With LDA, we obtain for tetragonal TiCoPtAl intermetallic (No. 99) (on the lattice of TiRuPtAl) an electronic density of states near the Fermi level (within about 0.2 eV) of 0.982 states/eV per atom, an avg. Fermi velocity vF of 2.550 10⁵ m/s and a largest single-site spin moment (m_max) of 0.000 μ_B.
With PET-OMAD-S (machine-learned potential), we obtain for a sheet of P2Se3 (+2% uniaxial strain in its plane, at right angles to a shortest lattice vector, other dimensions held) a strain energy of 2.485 meV per atom and a 2D uniaxial stress σ (positive in tension) of 0.828 N/m.
Calculations on orthorhombic PdCuSn2 intermetallic (No. 58) with PBEsol yield an electronic density of states near the Fermi level (within about 0.2 eV) of 0.352 states/eV per atom.
With GFN1-xTB (tight binding), we obtain for Ga4AlP4As (Imm2) (-0.8% biaxial strain in the (001) plane) a strain energy of 0.921 meV per atom and a mean in-plane stress (negative in compression) of -0.835 GPa.